Computed values

AuGeSiP3 (Cm, monoclinic) by PET-OMAD-S (machine-learned potential) -> compression modulus 93 GPa
Co-Ni-Hg compound CoNiHg2 (P4/mmm, tetragonal) by r2SCAN (remark: not the ground state) -> frequency of the lowest Γ-point optical mode (negative values denote imaginary frequencies) 75.37 1/cm
niobium tungsten hafnium carbide NbWHfC3 (P3m1, trigonal) by PET-MAD-S 1.6 (machine-learned potential) -> formation energy from the elements -0.1 eV atom⁻¹
Ca-La-Ir-Ru compound Ca4La4IrRu (I4/mmm, tetragonal), biaxially strained by -1% in the (001) plane by mBEEF -> D(E) averaged from about 0.2 eV below to about 0.2 eV above EF 0.834 states/eV per atom
zirconium molybdenum sulfide ZrMoS4 (Pm, monoclinic) by LDA -> volume 18 Å³/atom
Au-Ti-Al compound Au2TiAl (Fm-3m, cubic) by PBEsol -> volume 16 Å³/atom
Sr2SnO2Se2 (C2/m, monoclinic) by PBEsol -> effective mass of electrons 0.24 m0
NaLaIn2Cl6 (R3) by PET-OMAD-S (machine-learned potential) -> volume 31 Å³/atom
Al3BN2As2 (P3m1, trigonal), cell parameters taken from Al3BN2P2 by PBEsol -> frequency of the lowest Γ-point optical mode (negative values denote imaginary frequencies) 42.81 1/cm
platinum aluminum silicide PtAlSi (F-43m, cubic) by HSE06 (remark: doubtful: it includes the strain energy of another functional's geometry) -> formation energy from the elements -0.8 eV atom⁻¹
Hf4InGa (C2/m) by LDA -> D(E) averaged from about 0.2 eV below to about 0.2 eV above EF 0.623 states/eV per atom
Mg-Sc-Au compound MgScAu2 (P63/mmc, hexagonal) by PBEsol -> D(E) averaged from about 0.2 eV below to about 0.2 eV above EF 0.636 states/eV per atom, G_Hill 36.06 GPa, E_VRH 97.19 GPa, energy relative to the Fm-3m phase 53.45 meV atom⁻¹, isotropic Poisson ratio (VRH) 0.348, isotropic aggregate VP 3.895 km s⁻¹
YInO3 (Pnma), +1.6% biaxial strain in the (010) plane by r2SCAN -> energy relative to the unstrained structure 4.971 meV atom⁻¹, mean biaxial stress (tension positive) 3.763 GPa
lithium indium telluride LiInTe2 (P-3m1, trigonal), pressurized to 4 GPa by LDA -> volume 23 Å³/atom
CsMg4Sb3 (P4/mmm) by rSCAN -> volume 32 Å³/atom
galena (PbS) (Fm-3m, cubic), shear strain of +3% between the [110] and [001] directions by rVV10 -> energy relative to the unstrained structure 1.483 meV atom⁻¹, shear stress 0.578 GPa
sodium lithium aluminum telluride NaLiAl2Te4 (I-4, tetragonal) by HSE06 (remark: without LO-TO splitting) -> highest Γ-point phonon frequency 327 1/cm
Mg-Ti-Rh-Tl compound MgTiRhTl (F-43m, cubic) by r2SCAN (remark: doubtful) -> hole effective mass (harmonic mean over directions) 0.799 m0
barium calcium gold phosphide BaCaAu2P2 (P-3m1, trigonal) by PBEsol -> volume 22 Å³/atom
ordered Li3As0.5P0.5 (P-6m2, hexagonal) by LDA -> volume 15 Å³/atom
HfW2AlN4 (P3m1) by PBEsol -> D(E) averaged from about 0.2 eV below to about 0.2 eV above EF 0.512 states/eV per atom
ScBiSe2Cl2 (Cm, monoclinic) by r²SCAN+D3(BJ) -> calculated density 4.809 g cm⁻³, mean NN distance 2.617 angstrom, a 25.29 angstrom, b-axis length 3.891 angstrom, lattice constant c 7.051 angstrom, lattice angle β of the conventional cell 106.1 degrees
ordered Cs0.75Li0.25Br (Pm-3m, cubic) by AM05 (remark: doubtful: the cell and its end members may not have kept one structure) -> energy relative to the composition-weighted average of LiBr and CsBr in their Fm-3m forms 145.9 meV atom⁻¹
InGa3Al2P6 (P3m1) by MACE-MPA-0 (machine-learned potential) -> elastic constant C44 33.55 GPa, isotropic Poisson ratio (VRH) 0.289, empirically predicted hardness HV 5.936 GPa, isotropic aggregate VP 6.088 km s⁻¹, transverse acoustic velocity vT in polycrystalline form 3.317 km s⁻¹, Debye temperature ΘD from the average sound velocity 394.1 K
CdAlSbS (R3m) by HSE06 -> volume 27 Å³/atom
SiSn (P63mc), +2% biaxial strain in the (0001) plane by LDA -> theoretical E_gap 0.0 eV
Li5AgSb2O8 (P-4, tetragonal) by MACE-MPA-0 (machine-learned potential) -> compression modulus 54 GPa
Ta2AlC MAX phase, biaxially strained by -2.4% in the (10-10) plane by PBEsol -> frequency of the lowest Γ-point optical mode (negative values denote imaginary frequencies) 69.35 1/cm
manganese gallium silicide Mn2GaSi (Cmmm, orthorhombic) by r2SCAN -> total magnetic moment per atom 1.2 μ_B/atom
Pb5C2Ge2Sn (R3m, rhombohedral) by HSE06 -> D(E) averaged from about 0.2 eV below to about 0.2 eV above EF 0.346 states/eV per atom
MgCd3HgSeTe4 (Cm, monoclinic) by r2SCAN -> hole effective mass (harmonic mean over directions) 0.222 m0, highest zone-center phonon frequency of the computed cell 254.4 1/cm, energy relative to the composition-weighted average of Cd4HgSeTe4 and Mg4HgSeTe4 in their Imm2 forms 5.624 meV atom⁻¹
InGa3BSb5 (R3m, rhombohedral) by MACE-MPA-0 (machine-learned potential) -> elastic constant C44 18.53 GPa, isotropic Poisson ratio (VRH) 0.310, empirically predicted hardness HV 3.223 GPa, isotropic aggregate VP 3.763 km s⁻¹, transverse acoustic velocity vT in polycrystalline form 1.975 km s⁻¹, Debye temperature ΘD from the average sound velocity 214.9 K